Calculated properties

* gas-phase ion-pair formation e⁻ + MoMeCl → MoCl⁺ + CH3⁻ + e⁻: B2GP-PLYP-D3(BJ)//ωB97X-D3(BJ) (remark: not checked against measurements) thermochemical reaction threshold ΔE(0 K) 10.41 eV
* TiAlN2 (I41/amd), W migration by the interstitial mechanism, an ordered alloy: RPBE on r²SCAN geometries (remark: not checked against measurements) diffusion barrier along [100] 1.79 eV, E_sol of W at the highest saddle point (μ_W = E_bulk) 11.62 eV, energy cost of the true interstitial over the most stable form, where it replaces a host atom on its site 1.44 eV, interstitial migration energy Em along a path that never takes a substitutional site 1.32 eV
* bare Si(100), with buckled dimers (p(2×2)), etch step ClF3(g) → ClF (near the surface, with no covalent bond to it) + 2 F (each on 1 Si) (ClF3 breaking its Cl-F bond), 1.18 nm² cell: r²SCAN+rVV10 change Δp in the outward component of the cell's electric dipole moment from the starting surface to the final state with products adsorbed -0.23 e Å
* β-Si3N4 (P63/m), O on N's site next to O on N's site, in its lowest form at each charge: r2SCAN (remark: the pair may not be bound; its two charges lie on unlike sites or axes; not checked against measurements) charge-state transition level (2+/0) referenced to the VBM 2.49 eV, pressure coefficient of the (+2/0) charge transition level with respect to the valence band edge 29 meV/GPa, pressure dependence of the (+2/0) level depth below EC, d(EC − ET)/dP -15 meV/GPa
* CH3C(CH)NC(CH3)(O)NC(CH2)CH2(ads) → CH3C(CH)NC(CH3)O(ads) + CH2C(CH2)N(ads) on Cu(111): rev-vdW-DF2 C–N distance in the transition state, breaking bond 1.90 angstrom, imaginary frequency of the transition state (magnitude, rigid slab) 357 cm^-1, transition-state net Bader charge of the adsorbate -1.69 e, E_ZPE(TS) − E_ZPE(IS) -0.04 eV
* MoSi2 (I4/mmm), unsupported (001) film with a thickness of 0.78 nm, made, 6-atomic-layer slab, Si-terminated on both sides, unrelaxed spacing of 1.29 Å to the subsurface Mo layer, ordered N adlayer of 9.7 atoms/nm² on the top surface: r2SCAN electronic density of states D(EF) per atom of the conducting material 0.523 states/(eV atom)
* isolated slab with 8 metal-atom layers built from bulk P42/nmc HfO2 in the (112) orientation, orientation given for a 3.6 × 3.6 × 5.2 Å bulk cell, each surface with 1 NH in place of 1 O per 36 Å²: r²SCAN+rVV10 (remark: not checked against measurements; it may have no barrier to the lower form; sensitive to the arrangement of H; only metastable; the k-mesh can miss a band edge) electron affinity from the bulk CBM, averaged over both surfaces 2.18 eV
* Pd/Si-terminated Fe2P-type Pd2Si(0001) with one adsorbed Cl atom per cell, cut with its top layer 1.75 Å above the next (Pd/Si) layer, termination variant 1, 145 Å² surface cell: r2SCAN (remark: not checked against measurements) k∥-conserving fraction of electron reflection 0.75, interband reflection probability of electrons 0.25
* bare Ru(0001), reaction HfCpCl3 → Hf(C5H5)Cl2* + Cl* (HfCpCl3 = trichloro(cyclopentadienyl)hafnium) at a full inhibitor layer of aniline (bound by aniline → C6H6N* + ½ H2; 1.9 per nm²), less one molecule per cell,, 1.57 nm² cell, gas at 10 Pa: transition-state theory on optB88-vdW//r²SCAN+rVV10 (remark: not checked against measurements; an unconfirmed saddle; with estimated vibrations) lg(k_rev/s⁻¹), T = 250 °C 9.7, log10 of the gross forward rate per site in s⁻¹ at 250 °C, not corrected for the reverse reaction 4.1
* bare W(110), reaction Ru(EtCp)2 → C14H17Ru* + H* (by C-H scission; Ru(EtCp)2 = bis(ethylcyclopentadienyl)ruthenium) at a full inhibitor layer of acetic acid (bound by AcOH → C2H3O2* + ½ H2; 7.4 per nm²), less one molecule per cell,, 1.48 nm² cell: optB88-vdW//r²SCAN+rVV10 (remark: not checked against measurements) ETS relative to the separated reactants 1.39 eV, Ea from the adsorbed state 1.93 eV, transition-state energy difference between the inhibited and uninhibited surfaces (inhibited − uninhibited, each at its best site) 4.51 eV, ΔEr for forming the adsorbed products from the non-interacting reactants 1.05 eV
* the gas-phase reaction TiCp(OiPr)3 → TiCp(OH)(OiPr)2 + propene: PBE0-D3(BJ) (remark: not checked against measurements) heat of reaction at 298 K (ΔH, negative if exothermic) 81.9 kJ mol⁻¹, reaction entropy ΔSr (298 K, 1 bar) 178 J/(mol K)
* a-Al2O3/a-SiO2 interface with a nearby oxygen vacancy, 1.2 Å into the amorphous Al2O3 from interface 1, total charge +1, reaction: H in the O vacancy → the vacancy + H on a nearby anion: HISS (remark: one path at one site in one model; an end point may not be fully relaxed; not checked against measurements) activation energy of the forward reaction 2.59 eV, activation energy of the reverse reaction 0.91 eV, reaction energy (negative = exothermic) 1.68 eV
* hydroxylated α-Al2O3(0001) with a bridging OH density of 15.3 nm⁻², band of the bend of OH bonded to two Al (the 3rd highest in wavenumber of 4 such; 2 modes per cell) at the reacting site before the step O-H* + O-MoF5* → (O)2MoF4* + HF (earlier: MoF6 binds at O-H and loses F as HF), in-plane cell area of 1.4 nm²: r²SCAN+rVV10 (remark: such values missed their lab check in r2SCAN+rVV10; less sure, as it couples to atoms that were held) intensity-weighted mean harmonic frequency 794 cm^-1
* gas-phase ion-pair dissociation e⁻ + TaCl2 → TaCl⁺ + Cl⁻ + e⁻: ωB97M-V//ωB97X-D3(BJ) (remark: not checked against measurements; a ground state's spin is unsure) thermochemical reaction threshold ΔE(0 K) 8.94 eV
* gaseous BHI, name: hydridoiodoboron: ωB97M-V//ωB97X-D3(BJ) (remark: not checked against measurements) VIE 8.19 eV, adiabatic electron affinity 1.23 eV, first VDE of the corresponding monoanion 1.95 eV
* diamond-cubic Ge, Rh_Ge center: r²SCAN with HSE06 band edges (remark: a charge may not be stable; a further charge may be stable; this method missed its lab check) highest thermodynamically stable charge state 1 e
* CaIrIn4 (Pmma), r2SCAN structure, axes b < c < a: HSE06 average Fermi velocity 8.71 ×10⁵ m/s
* Li-for-Ta substitution in amorphous Ta2N, site-averaged: r2SCAN (remark: not checked against measurements; a learned potential made the glass; only 2 sites gave a value; sites were chosen for an easy hop of the host's atom) migration barrier into a neighboring Ta vacancy 0.37 eV, activation energy of the vacancy hop relative to that of Ta itself (difference in barriers minus vacancy binding) -0.61 eV
* zincite (ZnO), Ag_Zn–Zn_i pair, charge +1, atom: Zn with 4 O at 1.88 to 2.07 Å, 1 Ag at 2.40 Å and 3 Zn at 2.61 to 2.70 Å, part of the defect: HSE06 ΔSCF on r²SCAN geometries (remark: such values missed their lab check, which had only other elements) Zn 2p core-level binding energy shift from the defect-free crystal 1.20 eV
* Si adatom on Ta2Si(211) (CuAl2 prototype, Si-terminated), surface reconstruction not considered: PBEsol (remark: not checked against measurements; another, rearranged cut of this plane is lower; this ideal face wouldn't be stable in equilibrium) effective formation energy for the stoichiometric composition of the bulk at 300 °C, relative to that bulk -0.25 eV
* adsorbate-free Rh(111), surface Rh atom (bonded to 9 Rh, and to O of the adsorbate; 0.1 Å above the adsorbate-free surface's top heavy atom; one of 2 alike) beside intact adsorbed HCHO, adsorbed at an areal density of 1.01/nm²: PBEsol ΔSCF on r²SCAN+rVV10 geometries EB(Rh 3d5/2) (EF = 0, calibrated to one experimental line) 307.00 eV, Rh 3d5/2 CLS relative to the substrate component -0.22 eV
* initially bare MgO(100), after adsorbing 2.8 HBr per nm², 1.41 nm² cell: rev-vdW-DF2//r²SCAN+rVV10 (remark: a rebuilt layer, which a real surface needn't reach) vacuum-level shift ΔE_vac from the unmodified surface, with the slab-interior potential as reference 1.80 eV
* Si dangling bond back-bonded to three C atoms near the SiO2/4H-SiC(1-100) interface, 0.4 Å on the 4H-SiC side of interface 2: HSE06 (remark: one site in one model; this method missed its lab check) isotropic 29Si hyperfine splitting constant of the atom bearing the most spin density, in the 0 charge state -618.6 MHz
* Ga-doped wurtzite Al0.67Sc0.33N with Ga on 16.7% of cation sites, (0001) epitaxial film, biaxial strain of +3%, alloy modelled by one Al24Sc16Ga8N48 SQS, spatially uniform P reversal passing through hexagonal BN-like layers: r²SCAN+rVV10 (remark: not checked against measurements) energy barrier to polarisation reversal, ΔEb 105.8 meV per formula unit, E_reversed − E_initial (dopants fixed in place) 2.9 meV per formula unit